Simulation summary

| Crystal | Symmetry | Case | Theory | Remark | ¹⁷⁷Hf A-tensor eigenvalue of smallest magnitude [MHz] | ¹⁷⁷Hf principal hyperfine coupling constant (middle by magnitude) [MHz] | ¹⁷⁷Hf HFC principal value Aii (greatest in magnitude) [MHz] |
|---|---|---|---|---|---|---|---|
| monoclinic hafnia | P2_1/c | Lu-on-Hf substitution adjacent to interstitial Cu, charge +1, spin 1/2, about C1 symmetry, nucleus: Hf with 7 O at 2.05 to 2.24 Å and 1 Cu at 2.55 Å, 2.55 Å from the atom with the most spin | HSE06 | hardly checked against measurements for such a metal; the isotropic part lacks core polarization | -5.22 | -5.57 | -6.31 |